Calculated properties

[r2SCAN] UAl3C3 (P63/mmc): G-modulus = 132 GPa, elastic modulus = 314 GPa, transverse contraction ratio = 0.19, crystal density = 6.73 g/cm^3, bulk modulus −V(∂P/∂V) = 170 GPa, universal anisotropy index A^U = 0.02
[r2SCAN+rVV10] C12H7Br3O (P-1, #2): distance to the convex hull = 254 meV atom⁻¹, atomisation energy per atom = 5.05 eV atom⁻¹, crystal density = 2.28 g/cm^3
[r2SCAN] NH4CsCl2 (I41/amd): n-type DOS effective mass = 0.45 m_e, effective DOS N_c (T = 300 K) = 7.6e+18 cm^-3, energy separation to the next conduction band = 1.31 eV, effective hole mass = 2.1 m_e, hole DOS mass m_dh = 10 m_e, 300 K effective density of valence-band states N_V = 8.2e+20 cm^-3
[r2SCAN] novgorodovaite (Ca2(C2O4)Cl2·2H2O): stiffness coefficient c46 = 0.6 GPa